First-principles data

According to rev-vdW-DF2, N2H4(ads) → 2 NH2(ads) on Ir(111) with 7.8 preadsorbed F atoms per nm² (A = 1.03 nm²) has a TS bond distance of the cleaving N–N bond of 2.45 Å, a ν‡ (magnitude of the imaginary frequency, fixed slab) of 127 1/cm, a Bader charge on the adsorbate in the transition state (net) of 0.14 e and a zero-point energy contribution to the forward activation barrier of -0.18 eV.
At the ωB97X-D3(BJ) level, the gas-phase proton-transfer reaction W(CH3)6 + HCOOH → W(HCOO)(CH3)5 + CH4 shows a R_W–C (reacting bond in reactant 1) of 2.13 Å, a Mayer bond order of the reacting W-C bond in the first reactant of 1.09, a Hirshfeld stockholder charge of the first reactant's tungsten atom of 0.64 e, a length of the hydrogen–oxygen bond that reacts in the second reactant of 0.97 Å and a MBO of the reacting H–O bond in reactant 2 of 0.95.
According to hybrid DFT (HSE06), a missing indium atom near the interface of In0.5Ga0.5As coherently grown on InP(001) (interface 1, 8.1 Å into In0.5Ga0.5As, 4×As coordination) (remark: one site in one model; this method missed its lab check) has an isotropic hyperfine coupling constant A_iso of the 75As nucleus with the most spin density, charge state -1 of 171.4 MHz.
According to DFT (r2SCAN), VSi2 (P6222) (C40 structure) has a Bader charge of V on the site beside 10 Si of 0.84 e and a QB of Si (5 Si + 5 V neighbours) of -0.42 e.
At the rev-vdW-DF2 level, an interstitial O impurity in the subsurface of Ru(10-15) (stepped) (O coverage 4.9 atoms/nm² (5 per cell), most weakly bound atom at its most stable site 2.15–4.3 Å below the surface, the rest staying adsorbed) shows a h_O above the clean-surface top atomic plane of -4.43 Å, a nearest-neighbor O–Ru distance of 1.90 Å, a minimum separation between this O and the remaining O adatoms of 5.59 Å and an AIM atomic charge q_O of -0.92 e.
At the LAK with a full core hole on r2SCAN geometries level, an O atom (of a hydroxyl; neighbours Zn at 2.08 Å (which has 5 O), In at 2.23 Å (6 O), In at 2.28 Å (7 O); H at 0.973 Å; 0.97 Å from the defect) at interstitial H (charge +1; as a hydroxyl; nearest metals Zn at 2.5 Å, In at 2.7 Å, Zn at 2.7 Å, In at 2.8 Å and Ga at 3.1 Å) in amorphous In-Ga-Zn-O (In:Ga:Zn = 2:3:1) (broadened by 1 eV, energy scale aligned to the experimental peak of ZnO) (remark: such values missed their lab check; a learned potential made the glass; includes a lasting rearrangement of the glass) shows an O K-edge absorption onset at a cross section of 0.25 Mb of 533.39 eV, a center of mass of the O K-edge XAS spectrum between 528 and 548 eV of 539.19 eV, an O K-edge NEXAFS peak position (1st of 2) of 536.8 eV and a photon energy of O K-edge absorption peak 2 of 2 of 543.2 eV.
At the G0W0@ωB97X-D3(BJ)//ωB97X-D3(BJ) level, gaseous VEt4 (name: tetraethylvanadium) (remark: not checked against measurements) shows a negative of the energy of occupied level 7 relative to vacuum, counted from the highest, degenerate levels grouped of 12.7 eV, a negative of the energy of occupied level 8 relative to vacuum, counted from the highest, degenerate levels grouped of 12.9 eV, a negative of the energy of occupied level 9 relative to vacuum, counted from the highest, degenerate levels grouped of 13.1 eV, a negative of the energy of occupied level 10 relative to vacuum, counted from the highest, degenerate levels grouped of 14.2 eV, a negative of the energy of occupied level 11 relative to vacuum, counted from the highest, degenerate levels grouped of 14.5 eV and a negative of the energy of occupied level 12 relative to vacuum, counted from the highest, degenerate levels grouped of 15.1 eV.
At the r2SCAN on HSE06 geometries level, osmium replacing aluminum (Os_{Al}) in α-Al2O3 (No. 167) (charge +2, spin 3/2, about C3 symmetry, nucleus: Os with 6 O at 1.91 to 1.96 Å, part of the defect and with the most spin) (remark: transition-metal guests' couplings missed their lab check; the orbital term is left out, and may be large; the isotropic part lacks core polarization; in a test radical the isotropic part was over 25% off the all-electron value) shows an axial part b of the ¹⁸⁹Os hyperfine interaction (A∥ = a_iso + 2b) of 0.75 MHz.
According to rev-vdW-DF2, an adlayer of atomic Cu on Al/Cu-terminated θ-CuAl2(101) (A = 1.41 nm²) (remark: lies above a mixture of thinner and denser layers in rev-vdW-DF2) has a work function Φ at 2.1 nm⁻² of 4.61 eV and a Bader net charge per adsorbed species (mean) at 2.1/nm² of -0.99 e.
At the optB88-vdW//rev-vdW-DF2 level, W(C6H6) + O → W + cyclo[CH(O)CHCHCHCHCH], all adsorbed, on W(110) (remark: this method puts whole depositions too far uphill; an adsorbate's ring lies on the surface, and has nearly left its metal) shows a ΔEr (each adsorbed species calculated separately) of 1.77 eV.
According to HSE06 on r2SCAN geometries, an O atom (bonded to 2 In and 1 Ga; 2.83 Å from the defect) at an O vacancy holding two H (charge +2; as one H on metal and a hydroxyl; the missing O was bonded to 3 In and 1 Ga; nearest metals In at 2.0 Å, In at 2.2 Å, Ga at 2.4 Å, In at 2.8 Å and In at 3.8 Å) in amorphous In-Ga oxide (In:Ga = 1:1) (remark: such values missed their lab check; a learned potential made the glass) has a ¹⁷O QCC (C_Q) of 5.47 MHz.
According to r2SCAN+rVV10, the reaction CBr4(g) → CBr3* + Br* (dissociative adsorption; CBr3 goes to the Ga atom and Br to the N atom) at two bonded surface atoms (bare Ga and bare N) on adsorbate-free GaN(10-10) (surface supercell of 1.32 nm²) has a C–Ga distance for the bond formed in the reaction, in the product of 2.04 Å and a Br–N distance for the bond formed in the reaction, in the product of 1.95 Å.
At the r2SCAN on r2SCAN+rVV10 geometries level, a surface O atom (bonded to 3 Mo, and to Hf of the adsorbate; 0.1 Å above the adsorbate-free surface's top heavy atom; one of 2 alike) beside intact adsorbed Hf(NEtMe)4 on Mo(110)-(2×1) with 0.5 ML of O in threefold hollow sites (coverage = 0.55/nm2) (remark: at best metastable, as a reacted form is lower) shows a ground-state partial charge on O from Bader analysis of -1.19 e and a QTAIM charge of O in the presence of the core hole, including the hole's charge of -0.80 e.
According to r2SCAN+rVV10, a C atom (in C4F5; bonded to F and 2 C, and to O of the surface) of reacted hexafluorobutadiene (split into F (on Ga) and C4F5 (on Ga and O)) on adsorbate-free β-Ga2O3(010) (coverage = 0.73/nm2) (remark: the surface is metastable, as it has a lower form; other products may be lower) has a C–F bond length of 1.37 Å, a minimum bond distance r_min(C–C) of 1.57 Å, a C-C bond length (max) of 1.59 Å, a bond length between adsorbate C and surface O of 1.37 Å and a vertical position with respect to the top non-H surface atom prior to adsorption of 1.5 Å.
According to B2GP-PLYP-D3(BJ)//ωB97X-D3(BJ), gaseous Co(CO)2(NO)(NH3) (name: amminedicarbonyl(nitrosyl)cobalt) (remark: not checked against measurements) has an AEA (anion consists of loosely bound fragments) of 0.84 eV and a vertical electron detachment energy of the weakly bound anionic fragment complex of 2.05 eV.
At the hybrid DFT (HSE06) level, sulfur replacing oxygen (S_{O}) in quartz-type GeO2 (total magnetization (μB): 1 for q = +1, 0 for q = 0) (remark: the same atoms are lower as another defect) shows a (+/0) donor level above the valence band of 1.57 eV and a (+/0) donor level below the conduction band of 4.01 eV.